Calculated properties

Compound, Symmetry, System, Method, Remark, Result
monoclinic hafnium oxide, P2₁/c, "lanthanum incorporated on the hafnium sublattice neighboring carbon incorporated on the oxygen sublattice, on the O site with 3 Hf neighbours at a mean 2.08 Å, net spin 1 μB at charge +2 and 2 μB at charge +1, in a metastable form at charge +2", HISS, "it has rearranged away from the named sites; one charge is never the lowest (negative U); the host also self-traps holes; such barriers missed their lab check, and real ones can be far lower", "activation barrier for capture of a hole at charge +1, Marcus model 0.27 eV"
zinc-blende silicon carbide, -, "molybdenum incorporated on the silicon sublattice, net spin 0 μB at charge +2 and 1 μB at charge +1", r2SCAN, "such barriers missed their lab check, and real ones can be far lower", "Marcus activation energy for electron capture by the defect in charge state +2 0.91 eV; classical hole-capture energy barrier from the crossing of the configuration-coordinate curves, initial charge +1 0.01 eV; activation barrier for capture of a hole at charge +1, Marcus model 0.01 eV"
c-indium oxide, -, "indium monovacancy neighboring zinc incorporated on the indium sublattice, on the In site with 6 O neighbours at a mean 2.18 Å and the In site with 6 O neighbours at a mean 2.19 Å, net spin 3 μB at charge +1 and 2 μB at charge 0", HSE06, "the same atoms are lower as another defect; the spin is unsure; the carrier changes its orbital on the way; the host also self-traps holes; such barriers missed their lab check, and real ones can be far lower", "activation barrier for capture of a hole at charge 0, Marcus model 0.01 eV"
argutite (germanium dioxide), -, "aluminum incorporated on the germanium sublattice, net spin 1 μB at charge 0 and 0 μB at charge -1", DD-r2SCAN, "the carrier changes its orbital on the way; from an extrapolated curve; such barriers missed their lab check, and real ones can be far lower", "Marcus activation energy for electron capture by the defect in charge state 0 1.25 eV; classical hole-capture energy barrier from the crossing of the configuration-coordinate curves, initial charge -1 0.04 eV; activation barrier for capture of a hole at charge -1, Marcus model 0.04 eV"